The etch step (*CH2)SiF3 + H2O(g) → *CH3 + SiF3(OH)(g) (H2O breaking the last Si-C back bond) on α-cristobalite SiO2(101) surface with 4.9 single silanols/nm² (cell area 1.63 nm²) was studied in rev-vdW-DF2//r²SCAN+rVV10 (remark: r2SCAN+rVV10 missed its lab check on barriers), where its activation barrier (from the adsorbed state) equals 1.96 eV, its transition-state energy (relative to the separated reactants) equals 1.39 eV and its reverse barrier (from the adsorbed products) equals 2.64 eV. Within RPBE//r²SCAN+rVV10, the etch step (*Si)2SiF2 + HF(g) + NH3(g) → (*Si)SiF3 + *SiH + NH3(g) (HF breaking the Si-Si back bond, with NH3 as the proton's relay; once the site has reacted with 1 HF) on Si(111):H with one H per top Si (1.15 nm² supercell) (remark: r2SCAN+rVV10 missed its lab check on barriers) is found to have an activation barrier (from the adsorbed state) of 1.16 eV. The etch step (*Ge)GeBr3 + Br(g) → *Ge• + GeBr4(g) (Br• breaking the last Ge-Ge back bond; once the site has reacted with 2 HBr) on Ge(100)(2×1)-H, one H atop each dimer atom (1.28 nm² supercell) was studied in rev-vdW-DF2//r²SCAN+rVV10 (remark: r2SCAN+rVV10 missed its lab check on barriers; a barrierless path may exist; its electronic state is in doubt; semilocal DFT tends to lower or remove radicals' barriers), where its activation barrier (from the start of the path) equals 0.31 eV and its reverse barrier (from the adsorbed products) equals 0.74 eV.